Computed values

Task: estimate the TASK result for interstitial H near the interface of amorphous HfO2 on monolayer MoS2 (0.4 Å into the monolayer MoS2 from interface 2, bonded to 1 O at charge +1, bonded to 1 Hf at charge -1) (remark: one site in one model; shallow levels aren't counted).
Answer: stable charge across the gap of monolayer MoS2 1 e